First-principles data

Within HSE06 on r2SCAN geometries, an O atom (bonded to 1 Ga and 2 Zn; 3.95 Å from the defect) at an O vacancy holding one H (charge -1; as H on metal; the missing O was bonded to 1 In, 1 Ga and 2 Zn; nearest metals Zn at 1.9 Å, Zn at 2.1 Å, In at 2.7 Å, Ga at 2.7 Å and Zn at 3.1 Å) in amorphous InGaZnO4 (remark: such values missed their lab check; a learned potential made the glass; metals trap two of the electrons, and in HSE06 such forms are almost never as stable as charge +1) is found to have a quadrupole coupling C_Q of ¹⁷O of 5.98 MHz.
The etch step (*CH2)2(*O)SiF + H(g) → (*CH2)(*O)SiHF + *CH2• (H• breaking the Si-C back bond, from the Si side; CH2 in place of two of the site's O neighbours) on α-cristobalite SiO2(101) with 4.9 single silanols per nm² (1.63 nm² cell) was studied in ωB97M-V//r2SCAN+rVV10 (remark: r2SCAN+rVV10 missed its lab check on barriers; semilocal DFT tends to lower or remove radicals' barriers), where its activation barrier (from the adsorbed state) equals 0.81 eV, its transition-state energy (relative to the separated reactants) equals 0.86 eV, its reverse barrier equals 0.64 eV and its overall barrier (largest rise from any state to a later one) equals 0.86 eV.
Ge on Sn's site in free-standing monolayer SnS (puckered) was studied in dielectric-dependent range-separated hybrid r2SCAN (remark: one charge is never the lowest in HSE06 (negative U); an unsure charge correction; such values missed their lab check), where its transition level above valence band (+2/+1) equals 0.52 eV, its transition level below conduction band (+2/+1) equals 2.56 eV and its transition level relative to the vacuum level (+2/+1) equals -5.15 eV.
a 6-atom In cluster on graphene (lowest form found, unreacted with the surface) was studied in rev-vdW-DF2 (remark: the same calculation in r2SCAN+rVV10 missed its lab check), where its binding energy per atom against isolated adatoms (positive if bound) equals 0.72 eV, its energy to detach one atom as an isolated adatom equals 1.41 eV, its binding energy per atom against free atoms (positive if bound) equals 1.62 eV, its energy to split into adsorbed clusters of 4 and 2 atoms equals 1.98 eV and its energy to split into adsorbed clusters of 3 and 3 atoms equals 2.60 eV.
Tricarbonyl(trimethylenemethane)ruthenium adsorbed on a full inhibitor layer of butyltrihydroxysilane (bound by Si(nBu)(OH)3 → SiC4H11O3* + ½ H2; 5.6 per nm²) on TiN (100), bare (1.78 nm² cell) was studied in rev-vdW-DF2//r2SCAN+rVV10 (remark: not checked against measurements; its electronic state is in doubt), where its molecular adsorption energy (negative if bound) equals -0.32 eV.
ring cleavage of surface-bound cyclo[C(C)CHCHC(CC)CHCH] to give the open-chain species CHCHC(CC)CHCHCC* on Ru(0001) was studied in r2SCAN+rVV10//rev-vdW-DF2 (remark: the same calculation in rev-vdW-DF2 missed its lab check), where its activation barrier from the adsorbed reactant equals 1.28 eV.
the gas-phase dissociative ionization e⁻ + TeMe(vinyl) → Te(vinyl)⁺ + CH3 + 2 e⁻ was studied in CCSD(T)//ωB97X-D3(BJ) (remark: not checked against measurements), where its thermochemical threshold energy at 0 K equals 10.48 eV.
polar orthorhombic (Pca21) HfO2 with Sr on 3.12% of the cation sites and compensating vacancies on 1.56% of the O sites ((001) film at -1% biaxial strain, one quasi-random Hf31SrO63 cell) was studied in r2SCAN+rVV10, where its density equals 10.454 g/cm³ and its effective polar phonon frequency equals 316 cm-1.
Within rev-vdW-DF2 + harmonic transition-state theory, outward diffusion of C at the stepped Mo(321) surface (1.8 C atoms/nm², from its most stable site up to 2.15 Å deep to that on the surface) is found to have a log10 of the rate constant in s⁻¹ (200 °C) of 2.0, a log10 of the rate constant in s⁻¹ (300 °C) of 4.0 and a log10 of the rate constant in s⁻¹ (400 °C) of 5.4.
a single Ag atom on unsupported pristine trigonal-prismatic (1H) monolayer WSe2 at 2% equibiaxial tensile strain (where it lands, in a periodic sheet of 81 atoms) was studied in r2SCAN+rVV10, where its highest filled level relative to the vacuum (on the atom's side) equals -4.30 eV and its lowest empty level relative to the vacuum (on the atom's side) equals -3.96 eV.
the aqueous cleavage of the Si-O bond of Si(OSi(OH)3)2(OH)-OSi(OH)3 (a cluster model of SiO2) by HF (3 further explicit waters, etchant at 1 mol/L, associative path) was studied in r2SCAN-D4/SMD//B3LYP-D4 (remark: this method missed its lab check), where its Gibbs energy of the reactant complex relative to the separated reactants (25 °C) equals 5.6 kJ/mol, its Gibbs energy of the first transition state relative to the separated reactants (Si-F forms and H transfer, 25 °C) equals 53.1 kJ/mol, its Gibbs energy of the intermediate relative to the separated reactants (adduct, 25 °C) equals 46.3 kJ/mol and its Gibbs energy of the product complex relative to the separated reactants (25 °C) equals 0.9 kJ/mol.
Within r2SCAN+rVV10, the ligand transfer F* + HCl → Cl* + HF, which hands Cl to a top Zr atom (originally bonded to 5 F and 3 O) on fluorinated monoclinic ZrO2(-111) surface at a F coverage of 18.0 nm⁻² (1.33 nm² cell) (remark: not checked against measurements; the ligand ends on another atom; the starting site has a lower form; the surface is metastable, as it has a lower form) is found to have a reaction energy (from the separated reactants to the separated products) of 0.39 eV.
An O atom (bonded to 1 Ga and 2 Zn; 2.84 Å from the defect) at an O vacancy (charge 0; the missing O was bonded to 3 Ga; nearest metals Ga at 1.5 Å, Ga at 1.7 Å, Ga at 2.6 Å, Ga at 3.4 Å and Zn at 3.4 Å) in amorphous In-Ga-Zn-O (In:Ga:Zn = 1:2:1) was studied in LAK on r2SCAN geometries (remark: such values missed their lab check; a learned potential made the glass; the sign means little, as η is near 1), where its quadrupole coupling C_Q of ¹⁷O equals 4.17 MHz.
Within RPBE, Al_1 on Co(0001) is found to have a distance to the nearest Co atom (at its lowest site) of 2.42 Å, a height above the clean surface's outermost atom (at its lowest site) of 1.93 Å, a Bader charge (at its lowest site) of 0.82 e, a magnitude of its Hirshfeld spin moment (at its lowest site) of 0.06 μB and an energy in the hcp hollow less that in the fcc hollow of 0.028 eV.
Within r2SCAN, the C_i defect in beta-Ga2O3 in C2/m (in the lowest form on its migration path) (remark: a rival form or path lies close; not checked against measurements) is found to have a lowest principal value of the elastic dipole (positive if it expands the crystal) (charge +4, Fermi level at the valence band top) of 9.3 eV, a middle principal value of the elastic dipole (positive if it expands the crystal) (charge +4, Fermi level at the valence band top) of 17.7 eV and a highest principal value of the elastic dipole (positive if it expands the crystal) (charge +4, Fermi level at the valence band top) of 22.8 eV.
CH3CH2OH adsorbed on the Cu(111) surface was studied in r2SCAN+rVV10//rev-vdW-DF2 (remark: the same calculation in rev-vdW-DF2 missed its lab check), where its adsorption energy (negative if bound) equals -0.66 eV and its formation energy (against CH4(g), H2O(g) and H2(g)) equals 1.18 eV.
Within r2SCAN+rVV10, the reaction HfBr2* + 2 F* → Hf vacancy + HfF2Br2(g) at a top Hf atom (originally bonded to 6 F) on HfF4(100) (1.52 nm² cell) (remark: not checked against measurements; a state may be metastable) is found to have a desorption energy of the etch product of 3.37 eV.
Within transition-state theory on ωB97M-V//r2SCAN+rVV10, the reaction CH3* + H* → CH4(g) (recombinative desorption) at two bonded surface atoms (Ga-CH3 and N-H) on otherwise unpassivated GaN(10-10) surface (1.32 nm² cell) (remark: r2SCAN+rVV10 missed its lab check on barriers) is found to have a log10 of the rate constant of crossing the barrier in s⁻¹ (700 °C) of -0.1, a log10 of the rate constant of crossing the barrier in s⁻¹ (900 °C) of 2.1 and a log10 of the rate constant of crossing the barrier in s⁻¹ (1100 °C) of 3.7.
Al on Ru's site paired with one Ru vacancy in RuAl in Pm-3m was studied in PBEsol + transition-state theory with r2SCAN vibrations (remark: the same calculation in r2SCAN missed its lab check on diffusion in compounds; uses lower magnetic states in which it wasn't relaxed), where its log10 of the defect's own diffusion coefficient in cm²/s at 300 °C equals -24.1.
Within rev-vdW-DF2//r2SCAN+rVV10, MoO2Cl2 adsorbed on a full inhibitor layer of 1,2-ethanedithiol (bound by ethanedithiol + OH* → C2H5S2* + H2O; 2.7 per nm²), less one molecule per cell, on amorphous Al2O3 with 7.2 OH per nm² (1.11 nm² cell) (remark: not checked against measurements; one patch of a glass that a learned potential made; the slab has a lower form) is found to have a molecular adsorption energy (negative if bound) of -1.31 eV.
the reaction TaCl2* → TaCl* + Cl* on N-terminated ε-TaN(10-11) was studied in harmonic transition-state theory on rev-vdW-DF2 (remark: this method missed its lab check on barriers), where its log10 of the forward rate constant in s⁻¹ (200 °C) equals 10.4, its log10 of the forward rate constant in s⁻¹ (300 °C) equals 10.8, its log10 of the forward rate constant in s⁻¹ (400 °C) equals 11.1 and its log10 of the backward rate constant in s⁻¹ (300 °C, per site at unit coverages) equals 8.1.
Within ωB97M-V/SMD//B3LYP-D4 with no outer waters, the uncharged aqueous species [WO2(C3H3O4)(OH)(H2O)] (distorted octahedral, singlet, ligand bound by 2 carboxyl O, protonated at carboxyl O; ligand, in any protonation state: malonate) is found to have a lowest Wiberg bond order from W to the ligand's carboxyl O of 0.22, a highest Wiberg bond order from W to the ligand's carboxyl O of 0.53, a lowest Wiberg bond order from W to oxo of 1.69, a highest Wiberg bond order from W to oxo of 1.70, a Wiberg bond order from W to hydroxide of 0.83 and a Wiberg bond order from W to water of 0.22.
a pair of neutral B and Pb atoms in vacuum (lowest electronic state found, relative to the separate atoms) was studied in scalar-relativistic ωB97M-V (remark: not checked against measurements), where its interaction energy (0.2 Å apart) equals 6523.0 eV, its interaction energy (0.25 Å apart) equals 4060.2 eV, its interaction energy (0.3 Å apart) equals 2679.8 eV, its interaction energy (0.35 Å apart) equals 1825.0 eV, its interaction energy (0.4 Å apart) equals 1283.3 eV and its interaction energy (0.45 Å apart) equals 931.3 eV.
Within DD-PBE0 on HSE06 geometries, the Ti_Hf-H_i associate in monoclinic HfO2 in P2_1/c (charge 0, spin 1/2, about C1 symmetry, nucleus: Hf with 7 O at 2.04 to 2.24 Å, 3.51 Å from the atom with the most spin) (remark: hardly checked against measurements for such a metal; the isotropic part lacks core polarization) is found to have an isotropic ¹⁷⁷Hf hyperfine coupling a of 5.62 MHz and an axial ¹⁷⁷Hf hyperfine coupling b (A∥ = a + 2b) of 0.21 MHz.
Within RPBE//r2SCAN+rVV10, the etch step CH3Cl(g) → CH3 (on 1 O) + Cl (on 2 In) (CH3Cl breaking its C-Cl bond) on adsorbate-free bixbyite In2O3(111) (1.78 nm² cell) (remark: not checked against measurements) is found to have an activation barrier (from the adsorbed state) of 1.68 eV, a transition-state energy (relative to the separated reactants) of 1.58 eV and a reverse barrier of 2.62 eV.
Within r2SCAN, the In interstitial defect in hydrogenated amorphous silicon nitride with excess Si (SiN:H, 13 at.% H) (charge +1, mean over cells' lowest sites) (remark: this method missed its lab check; the glass is a bond-switching model) is found to have a distance from In to its nearest atom of 2.45 Å.
Within r2SCAN, a free-standing (111) nanofilm (thickness 1.89 nm) of Al3Sc in Pm-3m (8 atomic layers, with 3.5 H atoms/nm² adsorbed in an ordered layer on the top face, 300 K, current along [10-1]) (remark: not checked against measurements) is found to have a ballistic conductance per width of 7.91 G₀/nm, a ballistic conductance per cross-sectional area of 0.325 ×10¹⁵ S/m², a ratio to the bulk's ballistic conductance per area of 0.568, a ratio to the bulk's conductivity (at the same constant relaxation time) of 0.332 and a ratio to the clean film's ballistic conductance (along the same crystal direction) of 0.843.
The B_Sb defect in antimonselite (Sb2Se3) (on the 4c site with 6 Se neighbours at a mean 2.95 Å) was studied in HSE06, where its distance from the B atom to its nearest neighbour, Se (charge 0) equals 1.95 Å, its displacement of the B atom from the lattice site (charge 0) equals 1.27 Å, its distance from the B atom to its nearest neighbour, Se (charge -2) equals 1.91 Å and its displacement of the B atom from the lattice site (charge -2) equals 1.78 Å.
Within r2SCAN+rVV10, polar orthorhombic Hf0.5Zr0.5O2 (space group 29) with cation-site Gd at 12.5% and compensating O vacancies on 3.12% of the O sublattice (stress-free, one quasi-random Hf14Zr14Gd4O62 cell) is found to have a volume per cation site of 34.41 Å³ and a mean polar displacement of the anions from their fluorite sites of 0.238 Å.
the tetragonal polymorph of ZrO2 (P42/nmc) with 6.25% of its cation sites taken by Lu and 6.25% by Ta (stress-free, one quasi-random Zr28Lu2Ta2O64 cell) was studied in r2SCAN+rVV10, where its effective coordination number of Lu equals 7.6, its mean bond length of Lu equals 2.276 Å, its effective coordination number of Zr equals 6.7, its mean bond length of Zr equals 2.153 Å, its effective coordination number of Ta equals 4.9 and its mean bond length of Ta equals 1.961 Å.
The reaction Si-O + H2 → Si-H + H-O of one molecule with one Si-O bond in amorphous SiOCN with 11% H (modelled as Si40O40N18C10H14) (at one 1.63 Å bond picked as typical, with the attacked Si bonded to 2 O, 1 N and 1 C, and the leaving O to 2 Si at an angle of 126° to the bond) was studied in PBE0-D3(BJ) on r2SCAN+rVV10 geometries (remark: the glass is a bond-switching model), where its calculated gap of the cell at Γ (before the molecule comes) equals 6.46 eV and its calculated gap of the cell at Γ (with the molecule beside it, before it reacts) equals 6.54 eV.
a single H atom inserted into amorphous Ir45Ta55 (in one cell, at the most stable site, with nearby atoms Ta 1.95, Ta 1.95, Ta 1.98 Å away, without zero-point energy) was studied in RPBE on rescaled r2SCAN geometries (remark: the same calculation in r2SCAN missed its lab check on diffusion barriers; a learned potential made the glass), where its solution energy at the most stable site (per atom, from H2 gas) equals -0.38 eV.